First-principles data

Crystal & Symmetry & System & Theory & Remark & Specific surface energy [J m⁻²] \\
\hline
MgAg3 & P63/mmc & (0001) surface, 7.1 Å film & hybrid DFT (HSE06) & doubtful: it includes the strain energy of another functional's geometry & 0.82 \\
Ga$_2$Al$_2$NP$_3$ & R3m & (11$\bar{2}$0) surface, thickness t = 5.5 Å & DFT-PBEsol & - & 0.79 \\
GaAlNSb & Cc & (010) surface, thickness t = 11.2 Å & MS1 & doubtful: it includes the strain energy of another functional's geometry & 0.55 \\
VW2Ge3Si3 & I4mm & (110) surface, 6.8 Å film & DFT-PBEsol & - & 2.19 \\
NbNiCuAl & F$\bar{4}$3m & (110) surface, thickness t = 4.2 Å & DFT-PBEsol & - & 2.04 \\
MnAu3 & I4/mmm & (100) surface, 4.0 Å film & BEEF-vdW & doubtful: it includes the strain energy of another functional's geometry & 0.89 \\
Ba$_6$Sr$_8$Ni & R$\bar{3}$ & (11$\bar{2}$0) surface, thickness t = 11.3 Å & DFT-PBEsol & - & 0.41 \\
Ba$_2$MgAl$_2$As$_4$ & C2/m & (010) surface, thickness t = 6.1 Å & DFT-PBEsol & doubtful: the cell's symmetry or starting geometry may have kept it from a lower structure & 0.90 \\
ZrTa$_2$ & P6$_3$/mmc & (10$\bar{1}$0) surface, thickness t = 9.6 Å & DFT-PBEsol & - & 2.21 \\
PdTl$_2$ & I4/mcm & (101) surface, thickness t = 6.5 Å & HSEsol+SOC & doubtful: it includes the strain energy of another functional's geometry & 0.67 \\
Pd$_7$AlGe$_2$ & I4/mmm & (100) surface, thickness t = 4.0 Å & hybrid DFT (HSE06) & doubtful: it includes the strain energy of another functional's geometry & 1.28 \\
PtNiCu$_6$ & C2/m & (010) surface, thickness t = 5.5 Å & DFT-PBEsol & - & 2.01 \\
IrAl3 & P42/mnm & (100) surface, 9.8 Å film & DFT-PBEsol & - & 2.03 \\
BeZnS$_2$ & Pmn2$_1$ & (010) surface, thickness t = 14.5 Å & DFT-PBEsol & - & 0.59 \\
full-Heusler MgPd$_2$Sb & - & (110) surface, thickness t = 11.4 Å & DFT (r2SCAN) & - & 0.77 \\
Mg$_2$YAu & Cmcm & (110) surface, thickness t = 12.1 Å & r2SCAN+SOC & doubtful: it includes the strain energy of another functional's geometry & 1.17 \\